formula  symmetry  theory  remark  result
LiBi₂SbO₆  #146  HSE06, of the electrons alone, at long wavelengths  -  birefringence 0.035; real part of the refractive index 2.130
CsGaSe₃  #14  r2SCAN, of the electrons alone, at long wavelengths  -  birefringence 0.226; real part of the refractive index 2.154
Na₂TlBO₃  #59  r²SCAN  -  formation energy per atom -1.91 eV per atom
Sc₃AgN  #221  r²SCAN  -  formation energy per atom -1.00 eV per atom
Lu₃CSb  #221  r2SCAN, for the best-conducting or the mean polarisation  above a zero of ε1 at 2.16 eV that is too damped to count  lowest plasmon resonance energy (max-conductivity or avg. polarization) 16.32 eV
LiI·H₂O  #51  rev-vdW-DF2  -  V/N 15.3 Å^3/atom
PaNi  Cmcm  PBEsol, harmonic  -  PBEsol frequency of the lowest zone-center optical mode (imaginary given as negative) 80 cm-1; highest zone-centre vibrational frequency in PBEsol neglecting LO–TO splitting 237 cm-1; PBEsol frequency of the softest cell-doubling mode (negative values denote imaginary modes) 29 cm-1; largest imaginary phonon frequency from PBEsol (shown as negative, 0 if none) 0 cm-1; maximum phonon frequency (PBEsol) 246 cm-1; centroid of the PBEsol phonon density of states 125 cm-1
SrTeBr  #129  r2SCAN+rVV10  -  net magnetization 0.00 Bohr magnetons per atom